Computed values

## amorphous SiO2 (low density), one CO molecule, at one supercell's bottleneck, ringed by 9 Si and 9 O atoms and centred 2.88 Å from the nearest atom of the empty host, with a closest C–O contact of 2.85 Å
r2SCAN+rVV10 results
remark: not checked against measurements; the glass is a bond-switching model
overall permeation barrier along the optimal minimum-energy path (MEP) through the glass, referenced to the isolated gas species: -0.14 eV
energy barrier for diffusion along the easiest path through the glass (highest point minus lowest-energy site): 0.17 eV
ZPE-corrected minus uncorrected permeation barrier: 0.03 eV

## amorphous SiBCN with 8% H (modelled as Si28B24N54C8H10), one H2O molecule, at one cell's bottleneck, in a ring of 3 Si, 4 B, 1 C and 6 N atoms, centred 1.63 Å from the nearest atom of the undisturbed glass, closest contact H to N 1.64 Å
r2SCAN+rVV10 results
remark: not checked against measurements; the glass is a bond-switching model; for the intact gas, which may also react with the glass
overall permeation barrier along the optimal minimum-energy path (MEP) through the glass, referenced to the isolated gas species: 0.79 eV
energy barrier for diffusion along the easiest path through the glass (highest point minus lowest-energy site): 1.55 eV
ZPE-corrected minus uncorrected permeation barrier: 0.13 eV

## porous organosilicate glass (SiCOH) with two methyl groups to three Si (modelled as Si27C18O45H54), one CO molecule
r2SCAN on r2SCAN+rVV10 geometries results
remark: not checked against measurements; the glass is a bond-switching model; in some cells what the saddle joins is unconfirmed, or a lower path may be missing, or the top is approximate, as no saddle converged, or the gas only turns or shifts at the saddle
5-cell median of the bottleneck energy on the easiest permeation path through the glass, relative to the permeant in vacuum: -0.03 eV
migration barrier from the lowest-energy site to the highest saddle point on the most favorable path through the glass, median across 5 simulation cells: 0.04 eV

## amorphous SiC:H with a hydrogen content of 42 at.% (simulation cell Si40C44H60), one NO molecule, bottleneck of one cell, d(center–nearest atom) = 1.58 Å in the unperturbed host, guest–host d_min = 1.41 Å for N···H
r2SCAN+rVV10 results
remark: not checked against measurements; the glass is a bond-switching model; the search can miss sites where the gas takes an electron or reacts; for the intact gas, which may also react with the glass; what the saddle joins is unconfirmed; the gas is partly an ion, which semilocal DFT favours; the top is approximate, as no saddle converged
overall permeation barrier along the optimal minimum-energy path (MEP) through the glass, referenced to the isolated gas species: 0.53 eV
energy barrier for diffusion along the easiest path through the glass (highest point minus lowest-energy site): 0.85 eV
ZPE-corrected minus uncorrected permeation barrier: 0.05 eV